First-principles data

[GGA-PBEsol] NiPd₂Sn₄ in P1, triclinic: V/N = 19 Å^3/atom
[HSE] InGa6Sb7 in P1, neutral Sb vacancy (site 1 of 7), 28-atom cell, from the pure elements (remark: doubtful: it includes the strain energy of another functional's geometry): defect formation energy = 3.0 eV
[optB88-vdW] CaMgAgInSe₄ in I4̄, tetragonal: heat of formation = -1.0 eV/atom
[r²SCAN] CdHg₂S₃ in Cmc2₁, orthorhombic: a-axis lattice constant = 12.54 Å, b = 7.244 Å, lattice parameter c = 6.823 Å
[HSE] Ag₄CuIn₃ in P3m1, trigonal (remark: doubtful: it includes the strain energy of another functional's geometry): heat of formation = 0.0 eV/atom
[HSEsol] Ti₂CrIr in P4/mmm, tetragonal: DOS within ~0.4 eV of EF = 0.634 states/eV per atom
[mBEEF] TaWS₃Te in Cm, monoclinic, freestanding sheet, 2 ML: DOS within ~0.2 eV of EF = 0.503 states/eV per atom
[HSE] MgPtPdAl in F-43m, (110) surface, 8.7 Å film: calculated Eg = 0.0 eV
[r²SCAN] Ag₄TeSe₅ in I4/m, tetragonal: heat of formation = -0.1 eV/atom
[HSE] SrPbZn2O2S2 in P3m1, sheet, 1 layer: calculated Eg = 1.6 eV
[MS0] Sc₃SiN, thin (100)-oriented layer, thickness ≈ 9 Å, indices referred to the ordered cell: DOS within ~0.2 eV of EF = 0.780 states/eV per atom
[r²SCAN] Ag₄Zn₅(1 0 0) surface in I4/mmm, tetragonal, film 16.5 angstroms in thickness: calculated Eg = 0.0 eV
[HSE] ZnSiO3 in Ibam, Pt substituting for Zn, 1 in 8: calculated largest Eg near the Fermi energy = 4.067 eV, calculated E_gap (HOMO-LUMO) = 4.067 eV
[GGA-PBEsol] VHf₂NbC₄(0 1 0) surface in C2/m, monoclinic, film 4.7 angstroms in thickness: average distance from each atom to its closest neighbor = 2.109 Å, geometric slab thickness excluding atomic radii = 3.168 Å, closest atom–atom distance = 1.992 Å
[rev-vdW-DF2] WMo₂O₈ in P3̄m1, trigonal, freestanding sheet, 2 ML: DOS within ~0.2 eV of EF = 0.263 states/eV per atom
[r2SCAN+rVV10] Mg₃Pd₄In₂ in P3̄m1, trigonal, point defect Mg_In⁰, 36-site supercell: DOS within ~0.4 eV of EF = 0.352 states/eV per atom